Calculated properties

The reaction B-N + H2 → B-H + H-N of one molecule with one B-N bond in amorphous sp²-bonded BN (at one 1.45 Å bond picked as typical, with the attacked B bonded to 3 N, and the leaving N to 3 B at angles of 116° and 130° to the bond) was studied in rev-vdW-DF2 on r2SCAN+rVV10 geometries (remark: the same calculation in r2SCAN+rVV10 missed its lab check on reaction energies; the glass is a bond-switching model; the attacked bond doesn't fully break), where its energy of reaction from the separated gas molecule and glass, negative when energetically favored equals 0.16 eV. the gas-phase reaction AlH2(OEt) → AlH2 + OEt was studied in PBE0-D3(BJ), where its R(Al-O_LG) in the reactant, LG = leaving group equals 1.687 Å, its sum of Wiberg-Mayer bond orders to the leaving ligand equals 0.84, its relaxed force constant of the bond that breaks equals 406 N/m, its sum of Bader atomic charges over the leaving ligand in the reactant equals -0.84 e and its ΔE_elec for dissociation into unrelaxed fragments equals 480 kJ/mol. Ge3 Li1 Sr2 (space group Pnnm, #58) (crystal structure from r2SCAN, cell edges c, a, b in order of increasing length) was studied in r2SCAN + Boltzmann transport with a constant mean free path (remark: this method missed its lab check; so anisotropic that a polycrystal's value can lie far from the mean; numerically unsure, as it hardly conducts in one direction), where its low-field ordinary Hall constant at 295 K for a field applied along the a direction (positive if hole-like) equals 2.06 ×10⁻¹⁰ m³/C, its ordinary Hall coefficient R0 at 295 K in a weak field parallel to b (negative for electron-like carriers) equals 16.2 ×10⁻¹⁰ m³/C, its ordinary part of the weak-field Hall coefficient at 295 K for H//c (RH < 0 if electron-like) equals 29.7 ×10⁻¹⁰ m³/C and its direction-averaged ordinary low-field Hall coefficient RH at 295 K (negative for electrons) equals 16.0 ×10⁻¹⁰ m³/C. Within TASK, interstitial hydrogen near the interface between amorphous Al2O3 and the underlying amorphous In3GaZn2O8 (z = 2.1 Å into a-In3GaZn2O8 (z = 0 at interface 1), nearest bonded atoms 1 O at q = +1, 1 In and 1 Zn at q = -1) (remark: one site in one model; one charge is only metastable; the glass itself may hold the carrier; includes a wider rearrangement of the stack; the same calculation in HSE06 missed its lab check) is found to have an ε(+1/-1) − E_VBM, a-In3GaZn2O8 of 2.50 eV. Within harmonic transition-state theory on optB88-vdW//rev-vdW-DF2, the reaction MoOBr3* → MoOBr2* + Br* on Mo(110) (remark: the same calculation in rev-vdW-DF2 missed its lab check on barriers; further bonds break past the saddle) is found to have a log10 of the forward rate coefficient in s⁻¹ at 200 °C of 11.6, a log10 of the forward rate coefficient in s⁻¹ at 300 °C of 11.7, a log10 of the forward rate coefficient in s⁻¹ at 400 °C of 11.8 and a lg(k_rev/s⁻¹) at 300 °C, site-normalised, unit coverages of 10.6. Within ωB97X-D3(BJ), gaseous C5Me5 (name: pentamethylcyclopentadienyl radical) is found to have a zero-point energy EZP of 5.959 eV. the appearance of H⁺ from gaseous GeH(OH)3 under electron impact (co-products: Ge(OH)3 + 2 e⁻) was studied in PBE0-D3(BJ)//ωB97X-D3(BJ) (remark: not checked against measurements), where its thermochemical threshold at 0 K equals 16.99 eV. Within scalar-relativistic ωB97M-V, an isolated Li⁰–K⁰ atom pair (head-on impact, CM-frame energies, lowest electronic state obtained) (remark: not checked against measurements) is found to have a minimum approach distance at an energy of 1000 eV of 0.2437 Å and a minimum approach distance at an energy of 3000 eV of 0.1283 Å. Within PBE0-D3(BJ)//ωB97X-D3(BJ), the gas-phase dissociation CuCl(NH3) → Cu(NH3) + Cl (remark: not checked against measurements) is found to have a bond dissociation energy at 0 K of 4.88 eV. B on Zr's site in HfZrO4 (space group P21) (an ordered alloy) was studied in DD-RSH-CAM (remark: this method missed its lab check), where its (+3/0) thermodynamic transition level above the valence band edge equals 1.81 eV, its (+3/0) thermodynamic transition level below the conduction band edge equals 4.93 eV, its (0/-1) thermodynamic transition level above the valence band edge equals 1.82 eV and its (0/-1) thermodynamic transition level below the conduction band edge equals 4.92 eV. Within r2SCAN+rVV10, coherently strained Rh on Pd(100) (2 atomic layers thick) (remark: the program warned about an electronic state; the slab's magnetism may be an artefact) is found to have an E_vac − EF of 4.94 eV, a closest film–substrate contact to Pd, first film layer of 2.74 Å, a Bader charge q per atom, first atomic layer of 0.10 e, a magnitude of the Hirshfeld spin moment per top-layer atom of 0.82 μB and an Ed − EF of the surface layer of -1.80 eV. Within r2SCAN+rVV10, H2S adsorbed on germanium (100)-(2×1) with one OH and one H on every dimer, the OH groups lined up on the same side of the row (molecular adsorbate, areal density 0.78 nm⁻²) is found to have a closest H···O hydrogen-bonding contact, adsorbate S-H as donor of 1.91 Å and a largest change in S-H bond length on adsorption of 0.020 Å. Within harmonic transition-state theory on optB88-vdW//rev-vdW-DF2, SiC* → C* + Si* on Ir(111) (remark: the same calculation in rev-vdW-DF2 missed its lab check on barriers) is found to have a log10 of the forward rate coefficient in s⁻¹ at 200 °C of 10.4, a log10 of the forward rate coefficient in s⁻¹ at 300 °C of 10.7, a log10 of the forward rate coefficient in s⁻¹ at 400 °C of 11.0 and a lg(k_rev/s⁻¹) at 300 °C, site-normalised, unit coverages of 6.3. Within HSE06 on r2SCAN geometries, an In atom (bonded to 5 O; 3.44 Å from the defect) at interstitial H (charge -1; as H on metal; nearest metals In at 1.8 Å, In at 1.9 Å, In at 3.2 Å, In at 3.3 Å and In at 3.4 Å) in amorphous In2O3 (remark: such values missed their lab check, which had only other elements; a learned potential made the glass; usually not the lowest form at this charge; includes a lasting rearrangement of the glass) is found to have a ¹¹⁵In nuclear quadrupole coupling constant (C_Q) of -230 MHz. The etch step *Zn + *OH + HCl(g) → *Zn-Cl + H2O(g) (HCl turning OH into H2O, with its Cl going to Zn; once the site has reacted with 1 HCl) on bare amorphous InGaZnO4 (1.16 nm² cell) was studied in HSE06-D3(BJ)//r2SCAN+rVV10 (remark: not checked against measurements; one patch of a glass that a learned potential made), where its ΔE_rxn (separated reactants → separated products) equals 0.31 eV. Within r2SCAN, an O atom (bonded to 1 Ga and 2 Zn; 3.79 Å from the defect) at interstitial H (charge -1; as a hydroxyl; nearest metals In at 2.3 Å, In at 2.5 Å, Zn at 2.5 Å, In at 2.6 Å and In at 2.8 Å) in a-InGaZnO (In:Ga:Zn = 4:2:3) (remark: such values missed their lab check; a learned potential made the glass; metals trap two of the electrons, and in HSE06 such forms are almost never as stable as charge +1) is found to have a ¹⁷O quadrupolar coupling constant C_Q of 5.17 MHz and an EFG asymmetry parameter η of 0.63.